First-principles data

According to r2SCAN, Rh5CuIn6 (space group #10) has a 450 nm reflectance of 40 %, a 550 nm reflectance of 46 %, a 633 nm reflectance of 51 % and a 650 nm reflectance of 51 %.
According to r2SCAN, Ta2WGa2 (space group #127) has a 450 nm reflectance of 47 %, a 550 nm reflectance of 48 %, a 633 nm reflectance of 50 % and a 650 nm reflectance of 50 %.
At the r2SCAN level, NbVMn4 (space group #216) shows a 450 nm reflectance of 58 %, a 550 nm reflectance of 59 %, a 633 nm reflectance of 59 % and a 650 nm reflectance of 59 %.
According to r2SCAN, Sc3PdGa5 (space group #189) has a 450 nm reflectance of 54 %, a 550 nm reflectance of 55 %, a 633 nm reflectance of 56 % and a 650 nm reflectance of 56 %.
At the r2SCAN level, Ca3PdIn3Si2 (space group #189) shows a 450 nm reflectance of 53 %, a 550 nm reflectance of 58 %, a 633 nm reflectance of 55 % and a 650 nm reflectance of 53 %.
At the r2SCAN level, ThNi2Ge2 (space group #139) shows a 450 nm reflectance of 40 %, a 550 nm reflectance of 46 %, a 633 nm reflectance of 47 % and a 650 nm reflectance of 47 %.
According to r2SCAN, Y2Ir5InGa2 (space group #127) has a 450 nm reflectance of 48 %, a 550 nm reflectance of 56 %, a 633 nm reflectance of 57 % and a 650 nm reflectance of 58 %.
According to r2SCAN, Ca2ZrRh3 (space group Cmmm) has a 450 nm reflectance of 37 %, a 550 nm reflectance of 49 %, a 633 nm reflectance of 55 % and a 650 nm reflectance of 56 %.
According to r2SCAN, Ni3RhPt2 (space group #123) has a 450 nm reflectance of 67 %, a 550 nm reflectance of 70 %, a 633 nm reflectance of 72 % and a 650 nm reflectance of 73 %.
According to r2SCAN, LaRhAu2 (space group #15) has a 450 nm reflectance of 48 %, a 550 nm reflectance of 50 %, a 633 nm reflectance of 48 % and a 650 nm reflectance of 48 %.
According to r2SCAN+rVV10, Rb2TlTeSe (space group #11) has a 450 nm reflectance of 23 %, a 550 nm reflectance of 17 %, a 633 nm reflectance of 16 % and a 650 nm reflectance of 15 %.
According to r2SCAN, Y4InN2S (space group #187) has a 450 nm reflectance of 37 %, a 550 nm reflectance of 37 %, a 633 nm reflectance of 38 % and a 650 nm reflectance of 39 %.
At the r2SCAN level, Cu2GaAl2 (space group Pmmn) shows a 450 nm reflectance of 66 %, a 550 nm reflectance of 63 %, a 633 nm reflectance of 59 % and a 650 nm reflectance of 59 %.
At the r2SCAN level, HfFeNi4 (space group #216) shows a 450 nm reflectance of 50 %, a 550 nm reflectance of 62 %, a 633 nm reflectance of 69 % and a 650 nm reflectance of 69 %.
At the r2SCAN level, La3Os (space group #62) shows a 450 nm reflectance of 55 %, a 550 nm reflectance of 55 %, a 633 nm reflectance of 56 % and a 650 nm reflectance of 57 %.
At the r2SCAN level, Yb3Ag2Al7 (space group #166) shows a 450 nm reflectance of 59 %, a 550 nm reflectance of 57 %, a 633 nm reflectance of 57 % and a 650 nm reflectance of 57 %.